Task: estimate the r²SCAN result for the (10-11) surface of Al6Ge5 (space group R-3c) (ending in Al over Al and Ge).
Answer: γ_surf 0.9 J/m2

Task: estimate the r²SCAN result for the (001) facet of LaIr₂Ga₂ (space group I4/mmm, No. 139) (terminated by half a plane of La, with Ga beneath).
Answer: γ_surf 1.3 J/m2